When trisilylamine adsorbed on amorphous SiO2 with 4.1 Si-CH3 per nm² (coverage 0.69 per nm², intact) is calculated with r2SCAN+rVV10 (remark: one small patch, and a learned potential made the glass), the net Bader charge on the adsorbate is 0.02 e and the vacuum level shift on adsorption is 0.10 eV.
When As on Sn's site in free-standing monolayer 1T-SnS2 is calculated with HSE06 hybrid DFT (remark: the defect holds the carrier little better than the perfect sheet does; such values missed their lab check), the transition level above valence band (+2/+1) is -0.54 eV, the transition level below conduction band (+2/+1) is 3.07 eV and the transition level relative to the vacuum level (+2/+1) is -7.99 eV.
We ran ωB97X-D3(BJ) on gaseous WCl3(OH) (name: trichloro(hydroxo)tungsten) and found that its zero-point energy is 0.452 eV, its lowest harmonic wavenumber is 60 cm-1 and its highest harmonic wavenumber is 3840 cm-1.
We ran one-shot HSE06 on r2SCAN+rVV10 orbitals and geometries on a freestanding rutile-type TiO2 (P42/mnm) nanosheet with (101) faces and a thickness of 6 cation layers (2×1 lateral supercell (A = 50 Å²), top and bottom surfaces each carrying 7 H2O) (remark: not checked against measurements; some molecules are loosely bound and turn easily; sensitive to the arrangement of H; one-shot gaps come out too wide in this compound; the k-mesh can miss a band edge) and found that its electron affinity (from the bulk band edge, face with the higher vacuum level) is 3.74 eV and its electron affinity (from the bulk band edge, face with the lower vacuum level) is 3.62 eV.
When dissociative electron ionisation of isolated BCl2(PH3) (products: BCl2, PH3⁺, 2 e⁻) is calculated with CCSD(T)//ωB97X-D3(BJ) (remark: not checked against measurements), the thermochemical threshold energy at 0 K is 10.61 eV.
When the cleavage of the Si–O bond by H3PO4 in water for the Si(OSiH3)2F-OSiH3 cluster model of SiO2 (3 extra explicit H2O, [etchant] = 1 M, associative pathway) is calculated with ωB97M-V/SMD//B3LYP-D4 (remark: this method missed its lab check), the electronic energy of the reactant complex relative to the separated reactants is -47.2 kJ/mol, the electronic energy of the first transition state relative to the separated reactants (Si-O forms) is -30.8 kJ/mol, the electronic energy of the first intermediate relative to the separated reactants (adduct) is -38.0 kJ/mol, the electronic energy of the second transition state relative to the separated reactants (H transfer) is -14.8 kJ/mol, the electronic energy of the second intermediate relative to the separated reactants (adduct) is -25.2 kJ/mol and the electronic energy of the third transition state relative to the separated reactants (Si-O breaks) is -23.1 kJ/mol.
When a free pair of neutral vanadium and osmium atoms (lowest state found, a positive value means Os is the positive end of the dipole) is calculated with scalar-relativistic r2SCAN, the dipole moment (1.3 Å apart) is -0.19 D, the dipole moment (1.4 Å apart) is -0.69 D, the dipole moment (1.5 Å apart) is -1.21 D, the dipole moment (1.6 Å apart) is -1.64 D and the dipole moment (1.8 Å apart) is -2.22 D.
We ran r2SCAN on r2SCAN+rVV10 geometries on a surface Rh atom (bonded to 9 Rh, and to N of the adsorbate; 0.2 Å above the adsorbate-free surface's top heavy atom; one of 2 alike) beside the adsorbed product of the step Hf(NMe2)4 → Hf(NMe2)3* + NMe2* on clean Rh(111) surface (θ = 1.01 nm⁻²) (remark: the product may have lower forms) and found that its Bader charge of Rh (ground state) is 0.09 e, its Bader charge of Rh (with the core hole, counting its charge) is -0.03 e and its range of the initial-state Rh 3d5/2 shifts over the like atoms (highest less lowest) is 0.15 eV.
We ran PBE0-D3(BJ)//ωB97X-D3(BJ) on gaseous C2Cl4 (name: tetrachloroethylene) (remark: this method's mean absolute error is over its lab check's limit) and found that its adiabatic electron affinity is 0.63 eV.
When electron-impact ion-pair formation from gas-phase CoOBr2 giving CoBr2⁺ and O⁻ is calculated with B2GP-PLYP-D3(BJ)//ωB97X-D3(BJ) (remark: not checked against measurements; a ground state's spin is unsure), the thermochemical threshold energy at 0 K is 9.81 eV.
We ran PBE0-D3(BJ)//ωB97X-D3(BJ) on the gas-phase ion-pair formation e⁻ + GeMe3(NMe2) → GeMe3⁺ + NMe2⁻ + e⁻ (remark: not checked against measurements) and found that its thermochemical threshold energy at 0 K is 8.95 eV.
When vanadium replacing indium in bixbyite diindium trioxide in Ia-3, no. 206 (6-fold O-coordinated In site, mean distance 2.19 Å, total magnetic moment 1 μB for q = +1 and 2 μB for q = 0) is calculated with HISS + one-dimensional multiphonon theory with HSE06 coupling (remark: the carrier changes its orbital on the way; other routes probably dominate; such values missed their lab check badly, and real capture can be far faster), the direct multiphonon capture cross-section at 300 K (electron capture at charge +1) is 2e-15 cm².
We ran detailed balance with unit sticking on rev-vdW-DF2 on HCN on the Si-terminated (111) surface of CoSi2 (remark: this method missed its lab check on binding energies) and found that its log10 of the desorption rate constant in s⁻¹ (200 °C) is 3.2, its log10 of the desorption rate constant in s⁻¹ (300 °C) is 5.6 and its log10 of the desorption rate constant in s⁻¹ (400 °C) is 7.3.
When HF on amorphous InGaZnO4 with 6.9 OH/nm² (molecular adsorption, coverage 0.86 nm⁻²) is calculated with RPBE-D3//r2SCAN+rVV10 (remark: not checked against measurements; one small patch, and a learned potential made the glass; the surface is metastable, as it has a lower form; at best metastable, as a reacted form is lower in r2SCAN+rVV10; a bond of the surface opens), the adsorption energy (negative if bound) is -0.84 eV.
When TiO2 in the anatase structure with Ti-site substitution of 6 Hf per 8 f.u. (C2/m, one SQS, σij = 0) is calculated with DD-PBE0 on r2SCAN+rVV10 geometries (remark: not checked against measurements), the calculated band gap is 4.92 eV.
When zinc- and hafnium-codoped wurtzite AlN, with 8.33% and 8.33% of cation sites occupied, respectively ((0001) film, +2% biaxial strain, one Al40Zn4Hf4N48 SQS) is calculated with DFT (PBEsol) (remark: the same calculation in r2SCAN+rVV10 missed its lab check), the electromechanical coupling kt² is 16.8 %.